Computed values

Formula  Symmetry  Method  G_VRH [GPa]  Modulus of elasticity (Hill average) [GPa]  Highest Γ-point phonon frequency of the simulation cell [cm^-1]  Enthalpy of mixing ΔH_mix from the R32 end members InAlO3 and GaAlO3 [meV per atom]  Poisson's ratio (Hill)  Longitudinal sound velocity v_l (polycrystalline) [km/s]
Al2GaInO6  R3  MACE-MPA-0 (machine-learned potential)  94.74  244.7  665.8  4.377  0.291  7.628